DFT results

Crystal; System; Functional; Remark; Effective coordination number in cation layer 1 (counted from the surface, mean of both faces); Effective coordination number in cation layer 2 (counted from the surface, mean of both faces); Effective coordination number in cation layer 3 (counted from the surface, mean of both faces)
t-ZrO2 (001) slab in vacuum (P42/nmc, 6 cation layers); indexed with a = 3.6 Å, b = 3.6 Å, c = 5.2 Å, coverage of 1 NH3 per 26 Å² on each surface; r2SCAN+rVV10; "not checked against measurements; the film left that phase as it relaxed, and what it became depends on the search"; 5.3; 6.3; 6.5